First-principles data

Pt3Ni4Cu in I4/mmm | DFT-r2SCAN (remark: doubtful) | formation energy from the elements: -0.08 eV atom⁻¹
YCoGeSi in Cmcm | r2SCAN-L (remark: doubtful: it includes the strain energy of another functional's geometry) | formation energy from the elements: -0.70 eV atom⁻¹
Ti10Zn8AlGa in I4/mmm | DFT-PBEsol | formation energy from the elements: -0.27 eV atom⁻¹
Sn4GeSSe9 in Cm | rev-vdW-DF2 | formation energy from the elements: -0.30 eV atom⁻¹